Y₂Mo₂O₇ in No. 88, u: 3.1, j: 0.32, bands: r2scan, kelvin: 600 by r2SCAN+DMFT on the frontier bands at 600 K with U = 3.1 eV and J = 0.32 eV, paramagnetic -> persistent local magnetic moment along one axis in the paramagnetic state (frontier-band DMFT) 2 μB
Mg2CoO4 in P4122, bands: r2scan, kelvin: 600 by r2SCAN+DMFT on the frontier bands at 600 K, paramagnetic -> persistent local magnetic moment along one axis in the paramagnetic state (frontier-band DMFT) 1 μB